First-principles data

1. Pr2Co2Si2I (P-4m2): r²SCAN, for its lowest face work function 4.64 eV
2. NiO/NiO/NiO/Ag(100) under 2% tensile strain: PBE+U work function 3.62 eV, ordering energy 65.7 meV, film's stress 3.20 N/m, work of separation 0.511 J/m²
3. W(100)|MgO|MnO at −2% strain: VASP (PBE+U) work function 2.44 eV, ordering energy 5.65 meV, film's stress 0.507 N/m, work of separation 2.26 J/m²
4. Cu/Co1/Ni3/Co1/Rh1/Zn2 (ε = +2%): Quantum ESPRESSO (ultrasoft) work function 4.16 eV
5. MgO/NiO/MgO/Pd(100) at +1.5% strain: PBE+U work function 3.38 eV, ordering energy 92.8 meV, work of separation 0.733 J/m²
6. Mo(100)|MgO|CaO|MnO at −2% strain: our DFT code (r²SCAN) work function 2.69 eV, ordering energy 15.2 meV, film's stress -3.56 N/m, work of separation 2.84 J/m²
7. Ag(100)|MgO|NiO at −1.5% strain: VASP (PBE+U) work function 3.70 eV, ordering energy 50.5 meV, work of separation 0.321 J/m²
8. Rh(substrate)/Co1/Ni2/Re1/Ag2 strained by +1.5%: spin-polarised PBEsol work function 4.71 eV, cap's work of separation 6.20 J/m²
9. Ag(100)|MgO|NiO|ZnO at −1.5% strain: VASP (PBE+U) work function 3.44 eV, ordering energy 59.9 meV, work of separation 0.337 J/m²
10. W(100)|ZnO|MnO|MnO at −1.5% strain: VASP (PBE+U) work function 2.97 eV, ordering energy 44.3 meV, film's stress -2.89 N/m, work of separation 3.00 J/m²
11. Ru/Co2/Re1 heterostructure: spin-polarised PBEsol work function 5.43 eV, cap's work of separation 7.00 J/m²
12. Pt(100)|MgO|NiO|MgO at −0.2% strain: VASP (PBE+U) work function 3.67 eV, ordering energy 73.8 meV, work of separation 0.704 J/m²
13. Au(100)|NiO|MgO at −1% strain: PBE+U work function 3.45 eV, ordering energy 67.3 meV, film's stress -1.20 N/m, work of separation 0.318 J/m²
14. stack of ruthenium substrate, Co3 film and Cu1 capping layer at a strain of +0.5%: Quantum ESPRESSO (ultrasoft) work function 4.66 eV